Computed values

Compound, Symmetry, Case, Method, Remark, Formation enthalpy [eV]
NbWMo2C2, No. 4, "neutral vacant molybdenum site (Va_Mo) (site 1 of 2), 24-atom supercell, referenced to the pure elements", DFT (r2SCAN), -, 3.02
Li3Tl, No. 225, "neutral vacant lithium site (Va_Li) (next to 8 Li), 32-atom supercell, Li-rich conditions", hybrid DFT (HSE06), doubtful: it includes the strain energy of another functional's geometry, 0.86
Ca3Al4Sn2, No. 157, "neutral vacant aluminum site (Va_Al) (9-fold site), 54-atom supercell, referenced to the pure elements", DFT-PBEsol, -, 0.95
Mg2HgZn5S8, No. 156, "neutral vacant sulfur site (Va_S) (site 2 of 8), 64-atom supercell, referenced to the pure elements", r2SCAN+D4, -, 2.59
CaIr2Si, No. 141, "neutral vacant silicon site (Va_Si), 32-atom supercell, referenced to the pure elements", DFT-PBEsol, -, 4.11
Sc2Rh5ZnB2, P4/mbm, "neutral Rh-on-Zn antisite, 40-atom cell, from the pure elements", DFT (r2SCAN), -, 2.01
HfZrAs2S2, No. 5, "neutral hydrogen interstitial (H_i), 30-atom supercell, referenced to the pure elements", hybrid DFT (HSE06), doubtful: it includes the strain energy of another functional's geometry, 0.67
In4Ga3PAs6, No. 1, "neutral indium antisite on the gallium site (In_Ga) (site 1 of 3), 28-atom supercell, referenced to the pure elements", SevenNet-0 (machine-learned potential), -, 0.26